Calculations on MgMnRh4Al2 (space group P4/mmm) with r²SCAN yield a zz component of the Mg electric-field-gradient tensor in its principal axis system of -0.04 ×10²¹ V/m².
Calculations on monoclinic Gd4Po3S4 (space group C2/m) with r2SCAN+rVV10 yield a 5d-projected electron count per Gd site in the occupied bands of 1.8, a 4f-projected electron count per Gd site in the occupied bands of 7.1, a barycentre of the filled part of the Gd 4f band referenced to the valence band edge Ev of -4.89 eV, a 6p-projected electron count per Po site in the occupied bands of 4.3, a barycentre of the filled part of the Po 6p band referenced to the valence band edge Ev of -1.76 eV and a 3p-projected electron count per S site in the occupied bands of 4.7.